Simulation summary

| formula | symmetry | case | method | remark | result |
|---|---|---|---|---|---|
| LiTa₂NbO₈ | Cm, No. 8 | - | PBEsol | - | formation energy -2.72 eV per atom |
| Ba₂ZnO₂I₂ | C2/m, No. 12 | - | PET-MAD-S 1.6 (machine-learned potential) | - | shear modulus (Hill average) 16.62 GPa; Young's modulus (Hill average) 42.53 GPa; Poisson's ratio (Hill average) 0.279; longitudinal speed of sound in a polycrystal 3.193 km/s; transverse speed of sound in a polycrystal 1.767 km/s; elastic Debye temperature 193.3 K |
| Ba₄N₂HCl | R3̄m, No. 166 | - | optPBE-vdW | without LO-TO splitting | highest zone-center phonon 725 cm⁻¹ |
| Y₂Ni₂Cu | Immm, No. 71 | - | PBEsol | - | density of states within about 0.2 eV of the Fermi level 0.608 states/eV per atom; shear modulus (Hill average) 28.55 GPa; Young's modulus (Hill average) 78.41 GPa; Poisson's ratio (Hill average) 0.373; longitudinal speed of sound in a polycrystal 4.525 km/s; transverse speed of sound in a polycrystal 2.034 km/s |
| Hg₄LaCd | P4/mmm, No. 123 | keeping the Mg₄LaCd lattice | r²SCAN | - | density of states within about 0.2 eV of the Fermi level 0.459 states/eV per atom |
| Re₅Ga | Cmmm, No. 65 | (100) in-plane biaxial strain of +1.5% | PBEsol | - | density of states within about 0.2 eV of the Fermi level 1.007 states/eV per atom; energy relative to the unstrained cell 7.654 meV/atom; mean in-plane stress, positive in tension 5.398 GPa |
| ordered Hf₀.₂₅Zr₀.₇₅N | Pmmm, No. 47 | - | PBEsol | - | lowest optical phonon at the zone centre (negative if imaginary) 126.0 cm⁻¹; electron-phonon coupling constant λ 0.668; electrons' mean free path at 300 K 6.061 nm |
| BeMg3S4 | I-42m | - | PBEsol | - | volume 20.2 Å³ per atom |
| MgLa₂SnO₆ | R3̄, No. 148 | - | PBEsol | - | formation energy -2.91 eV per atom |
| Ga₃AlN₃P | R3m, No. 160 | (0001) in-plane biaxial strain of +2% | M05 | - | calculated band gap 1.75 eV |
| In7P5As2 | R3m | - | r²SCAN | - | lowest optical phonon at the zone centre (negative if imaginary) 28.92 cm⁻¹ |
| InAu2AsS4 | P1 | at 6 GPa | PBEsol | doubtful | mean electronic relative permittivity 16.23; long-wavelength refractive index (mean over directions) 4.028 |
| CsRbK₂I₄ | P2/m, No. 10 | under 4 GPa | LDA | - | volume 36.9 Å³ per atom |
| Hf₂ZrPd₃Zn₆ | Imm2, No. 44 | - | PET-MAD-S 1.6 (machine-learned potential) | - | formation energy -0.45 eV per atom |
| PbCd₃S₄ | Cm, No. 8 | keeping the PbCd₃Se₄ lattice | PBEsol | without LO-TO splitting | highest zone-center phonon 265 cm⁻¹ |
| Pb₂HgSnSe₄ | P2/m, No. 10 | - | PET-OMAD-S (machine-learned potential) | - | lowest optical phonon at the zone centre (negative if imaginary) 27.27 cm⁻¹ |
| Cd₃Sn₂Te₅ | C2/m, No. 12 | - | HSE06 | - | calculated band gap 0.00 eV |
| MgPt₅P | P4/mmm, No. 123 | - | TM | - | calculated band gap 0.00 eV |
| Ga2AlN3 | P3m1 | +3% uniaxial strain along [0001], other dimensions held | PBEsol | - | energy relative to the unstrained cell 11.56 meV/atom; uniaxial stress, positive in tension 11.53 GPa |
| Nb2Pd | P4/nmm | - | PET-OMAD-S (machine-learned potential) | - | volume 16.6 Å³ per atom |
| InAlPAs | R3m, No. 160 | under 3 GPa | r²SCAN | - | change in volume -3.763 % |
| MgHfAg₄ | Cmmm, No. 65 | - | HSE06 | - | density of states within about 0.4 eV of the Fermi level 0.331 states/eV per atom |
| SrAgIn₂Ge | I4mm, No. 107 | - | MS2 | doubtful: it includes the strain energy of another functional's geometry | formation energy -0.38 eV per atom |
| PtTe | R-3m | -0.8% biaxial strain in the (0001) plane | rVV10 | - | lowest optical phonon at the zone centre (negative if imaginary) 81.10 cm⁻¹ |